short-circuited Pt(111)/Hf₀.₅Zr₀.₅O₂(111)/Pt(111) capacitor with the film in the ferroelectric Pca2_1 phase, 6 cation planes thick, ordered alloy, fcc Pt strained to fit the film, abrupt single-domain model, polarization counted from cubic fluorite, with 1/2 H added for each outermost cation at its top interface, polarized toward the top interface, at the interface that the polarization points away from by r²SCAN+rVV10 (remark: not checked against measurements; an electrode reconstructed) -> number of contacts per unit area between film O and electrode Pt atoms 6.6 per nm², shortest O(film)–Pt(electrode) distance 2.02 Å, average O(film)–Pt(electrode) bond length 2.11 Å, number of contacts per unit area between film Hf and electrode Pt atoms 13.3 per nm², shortest Hf(film)–Pt(electrode) distance 3.04 Å, average Hf(film)–Pt(electrode) bond length 3.45 Å